First-principles data

- MgCuAgZn6 [Cm]: r²SCAN unit cell dimension a 8.673 angstrom, lattice constant b 3.920 angstrom, length of lattice vector c 8.170 angstrom, density ρ 7.439 g/cc, mean distance to the closest neighbouring atom 2.653 angstrom, conventional unit-cell parameter β 109.1 degrees